At the GGA-PBEsol level, a Pt_Pd (q = 0) center in intermetallic Fe6PtPd (P4/mmm, No. 123) (32 atoms per supercell, pure elements as reference) shows an E_f of -0.56 eV.
According to PBE+D3(BJ), a Se_i (q = 0) center in hafnium tin selenide HfSn2Se6 (C2/m, No. 12) (27 atoms per supercell, pure elements as reference) has an E_f of 0.92 eV.
At the PBE+D3 level, a neutral Li interstitial in MgZn3O4 (Pm) (32-atom cell, from the pure elements) (remark: doubtful: it includes the strain energy of another functional's geometry) shows an E_f of -0.13 eV.
According to r2SCAN+rVV10, a V_Mg (q = 0) center (site 2 of 2) in magnesium cadmium zinc oxide Mg4CdZnO6 (P2/m, No. 10) (24 atoms per supercell, pure elements as reference) (remark: doubtful: it includes the strain energy of another functional's geometry) has an E_f of 8.24 eV.
At the GGA-PBE level, a neutral C interstitial in ZrNb3C4 (R-3m) (32-atom cell, from the pure elements) shows an E_f of 4.21 eV.
According to MACE-MPA-0 (machine-learned potential), a V_Mo (q = 0) center (site 2 of 2) in tungsten molybdenum chromium nitride WMo2CrN4 (P3m1, No. 156) (32 atoms per supercell, pure elements as reference) has an E_f of 0.99 eV.
According to PET-MAD-S 1.6 (machine-learned potential), a V_Bi (q = 0) center (7-fold site) in intermetallic Sc2GaBi3 (P-6m2, No. 187) (24 atoms per supercell, pure elements as reference) has an E_f of 0.97 eV.
At the MACE-MPA-0 (machine-learned potential) level, a V_Si (q = 0) center (site 2 of 4) in ordered Hf0.5Ti0.5Si2 (P21/m, No. 11) (24 atoms per supercell, pure elements as reference) shows an E_f of 1.78 eV.
According to GGA-PBEsol, a H_i (q = 0) center in gold (Au) (27 atoms per supercell, pure elements as reference) (remark: doubtful) has an E_f of 0.63 eV.
At the SevenNet-0 (machine-learned potential) level, a neutral Li vacancy (next to 4 Li and 4 Sb) in Li3Sb (Fm-3m) (32-atom cell, Li-rich) shows an E_f of 0.68 eV.
At the GGA-PBEsol level, a neutral Pd vacancy in LiPd (P-6m2) (36-atom cell, Li-rich) shows an E_f of 1.11 eV.
According to r2SCAN+D3(BJ)-ATM+SOC, a Li_i (q = 0) center in niobium tungsten sulfide NbW3S8 (Pmm2, No. 25) (24 atoms per supercell, pure elements as reference) (remark: doubtful: it includes the strain energy of another functional's geometry) has an E_f of -2.07 eV.